Computed values

Compound & Case & Method & Remark & Electron work function [eV] & Δφ vs. the unmodified surface [eV] \\
\hline
bare Rh(100) following nitrogen adsorption, 0.9 × 10¹⁴ cm⁻² N added & 1.15 nm² cell & rev-vdW-DF2//r2SCAN+rVV10 & r2SCAN+rVV10 missed its lab check on level shifts & 5.42 & 0.04 \\